Computed values

Ga1 I1 Se1 (P21/m, #11) | rVV10 | modulus of rigidity (Hill average) 9.28 GPa | VRH Young's modulus 23.74 GPa | Poisson's ratio from the Hill-averaged bulk and shear moduli 0.279
As1 Ba2 Br2 Sb1 Sr2 (P2/m, #10) | r²SCAN+D3(BJ)-ATM | average volume per atom 37.7 Å3/atom
Be2HgSSe2 (Cmc21) | DFT (r2SCAN) | average volume per atom 19.5 Å3/atom
Ac2 H4 S2 Sr1 (I4/mmm, #139) | hybrid DFT (HSE06) | wavenumber of the lowest-lying optical phonon at the Brillouin zone centre (negative if imaginary) 58.54 cm⁻¹
Hf1 O4 Sn2 (P42/mbc, #135) | DFT (r2SCAN) (remark: without LO-TO splitting) | highest optical phonon frequency at Γ 661 cm⁻¹
caesium tetrachlorozincate (I4/mmm, #139) | hybrid DFT (HSE06) | calculated direct band gap 5.024 eV
Br4 Li2 Pb1 (C2/m, #12) | DFT (r2SCAN) | formation energy per atom -1.54 eV atom⁻¹
Cu1 Ga1 I4 (I-4, #82), P = 1 GPa | hybrid DFT (HSE06) | calculated direct band gap 3.061 eV
ruthenium monosilicide (Immm, #71) | DFT (LDA) | N(E) within ~0.2 eV of E_F 0.406 states/eV per atom | Fermi-surface average of v_F 4.449 10⁵ m/s
Ti6ZnSi (Pm-3) | DFT (r2SCAN) | room-temperature resistivity 85.0 uOhm cm
In5P2As3 (Cm), at 1.5 GPa | GFN1-xTB (tight binding) | wavenumber of the lowest-lying optical phonon at the Brillouin zone centre (negative if imaginary) 17.41 cm⁻¹
L12 VPd3, +1.5% strain applied along the [111] axis | r²SCAN+SOC (remark: not the ground state) | N(E) within ~0.2 eV of E_F 1.093 states/eV per atom | largest local spin magnetic moment μ_spin 1.623 μB | maximum on-site orbital magnetic moment (absolute value) 0.024 μB
Cs2 F5 Ni1 (P4/mmm, #123), under uniaxial strain of -3.6% in the [001] direction, other dimensions fixed | DFT (r2SCAN) | max. Γ phonon freq. (computed cell) 574.2 cm⁻¹ | largest local spin magnetic moment μ_spin 0.824 μB | total energy per atom referenced to zero strain 7.298 meV per atom | uniaxial stress (tension positive) -3.307 GPa
C2 I1 N1 O1 (P-1, #2) | HSE06+D3 | average volume per atom 23.0 Å3/atom
O12 Si1 Sn5 (Cm, #8) | DFT (r2SCAN) | CBM effective mass 0.33 m0
Ti4 W5 (P-3m1, #164) | r²SCAN+SOC | average volume per atom 16.0 Å3/atom
rock-salt thallium monochloride | DFT (PBEsol) | elastic stiffness coefficient c44 3.30 GPa | Poisson's ratio from the Hill-averaged bulk and shear moduli 0.352; vs experiment: TlCl (CsCl type, Pm-3m): Poisson's ratio 0.33 (300 K, Hill average from single-crystal constants, ultrasonic pulse)
ordered NdP0.5Sb0.5 (P4/mmm, #123) | DFT (PBEsol) (remark: not the ground state) | net spin moment 1.51 μ_B/atom
Ba1 Ge1 Pd2 (R-3m, #166) | DFT (PBEsol) | formation energy per atom -0.66 eV atom⁻¹
Br1 Cl2 Nb1 O1 (C2/m, #12), P = 8 GPa | r²SCAN+D3(BJ) | unit cell dimension a 11.62 Å | cell parameter along the b axis 3.736 Å | lattice parameter c 10.20 Å | crystallographic density D_x 4.449 g cm⁻³ | mean nearest-neighbour distance 2.187 Å | minimum first-shell coordination distance d_min of O 1.889 Å
As1 Ir1 Se1 (P213, #198) | DFT (PBEsol) | formation energy per atom -0.55 eV atom⁻¹
ZrCo3B (Pm-3m) | DFT (PBEsol) | N(E) within ~0.2 eV of E_F 0.235 states/eV per atom | modulus of rigidity (Hill average) 107.3 GPa | VRH Young's modulus 278.6 GPa | elastic stiffness coefficient c11 449.3 GPa | elastic stiffness coefficient c12 121.1 GPa | elastic stiffness coefficient c44 80.20 GPa
ordered Cd0.8Zn0.2S0.6Se0.4 (Imm2, #44) | r²SCAN0 | calculated energy band gap 2.67 eV
PbSe2 (I4/mcm), at 1 GPa | hybrid DFT (HSE06) | average volume per atom 26.6 Å3/atom
nickel monosilicide (Pmmn, #59) | optB88-vdW | N(E) within ~0.2 eV of E_F 0.242 states/eV per atom | Fermi-surface average of v_F 4.883 10⁵ m/s
ditantalum carbide (P-31m, #162) | AM05 | calculated energy band gap 0.00 eV; vs experiment: Ta2C (hexagonal): band gap 0 eV (metallic, no gap)
Ag2 Mg1 S4 Sn1 (P-42m, #111), -3% isotropic strain within the (001) plane | DSH | calculated energy band gap 2.27 eV
Cu1 Se2 Ti3 Zr3 (P-62m, #189) | DFT (r2SCAN) | basal-plane ρ_e-ph at 300 K 155.0 uOhm cm | phonon-limited electrical resistivity ρ_c at 300 K 20.22 uOhm cm | λ 0.246 | mean free path of electrons at 300 K 5.688 nm
Li3AlP2 (Ibam) | DFT (PBEsol) | calculated energy band gap 1.35 eV; vs experiment: Li3AlP2 (orthorhombic, Cmce): band gap 2.75 eV (approximate value)
Al2 C2 Hf1 Sc3 (P3m1, #156) | SevenNet-l3i5 (machine-learned potential) | formation energy per atom -0.56 eV atom⁻¹
Bi2 In1 P2 Tl3 (C2, #5) | TASK | N(E) within ~0.4 eV of E_F 0.084 states/eV per atom
YRuIr (Imma), -1.5% biaxial strain in the (001) plane | DFT (PBEsol) | N(E) within ~0.2 eV of E_F 0.944 states/eV per atom | total energy per atom referenced to zero strain 5.735 meV per atom | mean in-plane stress σ_∥ (positive = tensile) -3.542 GPa